Simulation summary

Within r2SCAN+rVV10, KAc2SbTe2 (space group P-3m1) is found to have a calculated density of 6.01 g/cc, a formation energy ΔE_cp relative to the most competing phases of 3 meV/atom and an atomisation energy per atom of 4.40 eV/atom. tetragonal Bi4Ti3O12 (space group I4/mmm) was studied in r2SCAN meta-GGA, where its calculated density equals 8.18 g/cc, its formation energy ΔE_cp relative to the most competing phases equals 58 meV/atom and its atomisation energy per atom equals 5.25 eV/atom. As measured, it has a density of 7.96 g/cm³ (tetragonal). Within DFT (PBEsol), CaF2-type CoSi2 is found to have a calculated density of 5.10 g/cc, a formation energy ΔE_cp relative to the most competing phases of -93 meV/atom and a density of states at the Fermi energy of 0.33 per eV per atom. When CoSi2 (Fm-3m) is measured, the density is 4.94 g/cm³ (fluorite, pycnometry). Within r2SCAN+rVV10, monoclinic UO2(SO4) (space group C2/c) is found to have a calculated density of 5.00 g/cc and an atomisation energy per atom of 5.61 eV/atom. Experiment gives UO2(SO4) (phase not stated) a density of 5.24 g/cm³. monoclinic Zn2P2S6 (space group C2/c) was studied in r2SCAN+rVV10, where its calculated density equals 2.89 g/cc, its formation energy ΔE_cp relative to the most competing phases equals 37 meV/atom and its atomisation energy per atom equals 3.37 eV/atom. In experiments on Zn2P2S6 (monoclinic, C2/m), the density is 3.207 g/cm³ (calculated from lattice parameters, X-ray). Within r2SCAN meta-GGA, monoclinic ScGa2RhO6 (space group P2_1/m) is found to have a calculated density of 5.59 g/cc, a formation energy ΔE_cp relative to the most competing phases of 23 meV/atom and an atomisation energy per atom of 5.43 eV/atom. orthorhombic BaSrTiO4 (space group Pnma) was studied in r2SCAN meta-GGA, where its calculated density equals 5.54 g/cc, its formation energy ΔE_cp relative to the most competing phases equals 18 meV/atom and its atomisation energy per atom equals 6.14 eV/atom. Within r2SCAN+rVV10, orthorhombic NH4InSeS (space group I2_12_12_1) is found to have a calculated density of 3.15 g/cc, a formation energy ΔE_cp relative to the most competing phases of -12 meV/atom and an atomisation energy per atom of 3.31 eV/atom. tetragonal Ag2BeSiSe4 (space group I-4) was studied in r2SCAN+rVV10, where its calculated density equals 5.36 g/cc, its formation energy ΔE_cp relative to the most competing phases equals 19 meV/atom and its atomisation energy per atom equals 3.70 eV/atom. Within r2SCAN meta-GGA, tetragonal CaCu3Zn3N (space group I4/mmm) is found to have a calculated density of 6.56 g/cc, a formation energy ΔE_cp relative to the most competing phases of 77 meV/atom, an atomisation energy per atom of 3.14 eV/atom and a density of states at the Fermi energy of 0.19 per eV per atom. ThTeS (space group P-62m) was studied in r2SCAN meta-GGA, where its calculated density equals 8.19 g/cc, its formation energy ΔE_cp relative to the most competing phases equals 74 meV/atom and its atomisation energy per atom equals 5.60 eV/atom. Within r2SCAN+rVV10, Ba2SrLa5Ga12 (space group R-3m) is found to have a calculated density of 5.61 g/cc, a formation energy ΔE_cp relative to the most competing phases of 16 meV/atom, an atomisation energy per atom of 3.90 eV/atom and a density of states at the Fermi energy of 0.56 per eV per atom. monoclinic W2N3 (space group Cm) was studied in r2SCAN meta-GGA, where its calculated density equals 12.52 g/cc, its formation energy ΔE_cp relative to the most competing phases equals -112 meV/atom, its atomisation energy per atom equals 6.62 eV/atom and its density of states at the Fermi energy equals 0.02 per eV per atom. trigonal PrRh4Hg2B2 (space group P-31m) was studied in r2SCAN meta-GGA, where its calculated density equals 11.03 g/cc and its density of states at the Fermi energy equals 0.339 per eV per atom. rhombohedral CsInO2 (space group R-3m) was studied in r2SCAN meta-GGA, where its calculated density equals 6.83 g/cc, its formation energy ΔE_cp relative to the most competing phases equals 47 meV/atom and its atomisation energy per atom equals 3.81 eV/atom. Within r2SCAN meta-GGA, K4MgAl2SiO8 (space group P-4) is found to have a calculated density of 2.78 g/cc and an atomisation energy per atom of 5.14 eV/atom. Within r2SCAN meta-GGA, orthorhombic Al2Cr3O12 (space group Pbcn) is found to have a calculated density of 2.90 g/cc, a formation energy ΔE_cp relative to the most competing phases of -48 meV/atom and an atomisation energy per atom of 5.25 eV/atom. Within r2SCAN meta-GGA, orthorhombic Nb6AuBi (space group Cmcm) is found to have a calculated density of 9.94 g/cc, an atomisation energy per atom of 5.55 eV/atom and a density of states at the Fermi energy of 0.758 per eV per atom. Within r2SCAN+rVV10, rhombohedral CsAc3Sb2Te2 (space group R-3m) is found to have a calculated density of 6.47 g/cc, a formation energy ΔE_cp relative to the most competing phases of 4 meV/atom and an atomisation energy per atom of 4.50 eV/atom. rhombohedral Zn11Fe6Ti6O32 (space group R-3m) was studied in r2SCAN+U, where its calculated density equals 5.14 g/cc and its formation energy ΔE_cp relative to the most competing phases equals 24 meV/atom. Within r2SCAN meta-GGA, wolframite-type ScTaO4 is found to have a calculated density of 6.89 g/cc, a formation energy ΔE_cp relative to the most competing phases of -72 meV/atom and an atomisation energy per atom of 7.35 eV/atom. Within r2SCAN+rVV10, cubic La3GaO6 (space group Ia-3) (NSP calculation) is found to have a calculated density of 6.09 g/cc and an atomisation energy per atom of 6.39 eV/atom. Within r2SCAN+rVV10, hexagonal CsMgBi (space group P6_3/mmc) is found to have a calculated density of 4.78 g/cc, a formation energy ΔE_cp relative to the most competing phases of 133 meV/atom and an atomisation energy per atom of 2.22 eV/atom. Within r2SCAN+U, tetragonal LiBiNi30O32 (space group P4/mmm) is found to have a calculated density of 6.90 g/cc and a formation energy ΔE_cp relative to the most competing phases of 38 meV/atom.